1. NaSnP in P63mc: PET-MAD-S 1.6 (machine-learned potential) volume per atom 25.2 A^3/atom
2. MnLaAs in P4/nmm, (100) surface, 4.0 Å thick film: SevenNet-0 (machine-learned potential) surface formation energy 0.82 J m-2
3. ordered InSe0.5S0.5 in R3m, sheet, layer count 2: PBE+D3 (remark: doubtful) E_vac − E_CBM 4.88 eV
4. zinc-blende ZnTe, (110) surface, 8.7 Å thick film: WC (remark: doubtful: it includes the strain energy of another functional's geometry) surface formation energy 0.40 J m-2 [lab value: surface energy 0.56 J/m² ((110) face, fracture energy, fracture experiments)]
5. CsBrF in I4/mmm: HSE06@PBE theoretical VBM–CBM gap 3.81 eV
6. GeSi2C2Sn in I-4m2, (100) surface, 7.0 Å thick film: DFT-PBE N(E) within ~0.2 eV of E_F 0.250 states/eV per atom
7. GeS, sheet: HSE06@PBE theoretical widest DOS gap near the Fermi level E_F 2.463 eV, theoretical HOMO-LUMO gap 2.463 eV
8. Al3Cu2 in P-3m1, (0001) surface, 5.0 Å thick film: DFT-PBEsol mean nearest-neighbor separation 2.495 Å, film thickness (nucleus to nucleus) 3.361 Å, smallest interatomic separation 2.482 Å
9. NiClI in R3m: SCAN largest local magnetic moment (spin contribution) 1.526 μB
10. β-NaFeO2-type MgSiN2, (010) surface, 12.9 Å thick film: DFT (LDA) E_vac − E_CBM 2.89 eV
11. NiRuHf2 in Fm-3m, (110) surface, 6.8 Å thick film: rVV10 (remark: doubtful: it includes the strain energy of another functional's geometry) surface formation energy 1.95 J m-2
12. ordered Ge0.1Si0.9 in R3m, Al-for-Si substitution (site 9 of 9), site fraction 1/36: DFT-PBE theoretical widest DOS gap near the Fermi level E_F 0.385 eV, theoretical HOMO-LUMO gap 0.000 eV
13. ordered Ge0.5Si2.5N4 in Pm, neutral vacancy on the N sublattice (site 5 of 8), 28 atoms per supercell: DFT-HSE06 (remark: doubtful) total magnetic moment per cell 0.000 μB, largest local magnetic moment (spin contribution) 0.000 μB
14. ordered Hf0.5Ti0.5Si2 in F222: DFT-PBE a 4.940 Å, unit-cell parameter b 8.473 Å, c-axis lattice parameter 8.750 Å, theoretical density 6.143 g/cm³, mean nearest-neighbor separation 2.594 Å, smallest interatomic separation 2.577 Å
15. Cr2MoSi6 in C222: PET-OMat-S (machine-learned potential) volume per atom 12.5 A^3/atom
16. NiCoGeSi3 in R3m, Mn-for-Ni substitution, site fraction 1/4: DFT-PBE substitutional energy 0.90 eV
17. HfSi4C5 in I-4, (100) surface, 7.1 Å thick film: DFT-r2SCAN mean nearest-neighbor separation 1.853 Å, film thickness (nucleus to nucleus) 6.236 Å, smallest interatomic separation 1.762 Å
18. Hf2Sn2S3Se5 in Cm, sheet, 1 layer: rev-vdW-DF2 (remark: doubtful) ionization energy 6.22 eV
19. Al5CuNbTi in P4/mmm: DFT-PBEsol N(E) within ~0.4 eV of E_F 0.707 states/eV per atom
20. 2H-ZnS, (11-20) surface, 5.7 Å thick film: DFT-HSE06 theoretical VBM–CBM gap 4.03 eV [lab value: bulk ZnS (2H, P63mc): band gap 3.91 eV (2 K, gap at Gamma)]
21. AlInGaN3 in C2/m, (100) surface, 7.5 Å thick film: DFT (LDA) ionization energy 6.67 eV
22. Al4CuRu in I422, neutral Cu-on-Ru antisite, 24 atoms per supercell: vdW-DF-cx N(E) within ~0.4 eV of E_F 0.460 states/eV per atom
23. VHfSe4 in C2/m: MACE-MPA-0 (machine-learned potential) (remark: doubtful: it includes the strain energy of another functional's geometry) formation energy from the elements -0.97 eV atom⁻¹
24. Ti2Li4SiGeO10 in P-4m2: DFT-PBEsol mean clamped-ion dielectric constant 3.683, n_avg (long-wavelength limit, mean over directions) 1.919, birefringence n_∥ − n_⊥ relative to the optic axis -0.073
25. ZrHfBa2O6 in P4/mmm, Sr-for-Ba substitution, site fraction 1/6: HSE06@PBE theoretical widest DOS gap near the Fermi level E_F 5.181 eV, theoretical HOMO-LUMO gap 5.181 eV
26. 2H-AlN, (10-10) surface, 5.4 Å thick film: DFT (LDA) (remark: doubtful: it includes the strain energy of another functional's geometry) surface formation energy 2.48 J m-2
27. Ga2TlLa3Mg3 in P3: DFT-PBE a 7.707 Å, c-axis lattice parameter 4.701 Å
28. ordered GaTe0.25Se0.75 in P2/m, sheet, 1 ML: PBE+D3(BJ) theoretical VBM–CBM gap 1.59 eV
29. ordered Sn0.25Ge0.75 in P-4m2: MACE-MPA-0 (machine-learned potential) volume per atom 26.1 A^3/atom
30. Mo3WSeTe7 in P3m1, neutral vacancy on the Mo sublattice (site 1 of 3), 36 atoms per supercell: optB86b-vdW total magnetic moment per cell 0.093 μB, largest local magnetic moment (spin contribution) 0.025 μB
31. Hf2Ti2NbC4N in Imm2: r2SCAN+rVV10 (remark: doubtful: it includes the strain energy of another functional's geometry) formation energy from the elements -1.22 eV atom⁻¹
32. Hf4TiS2Se8 in P3m1, neutral Se vacancy (site 3 of 8), 45-atom cell: r2SCAN+D3(BJ) N(E) within ~0.4 eV of E_F 0.212 states/eV per atom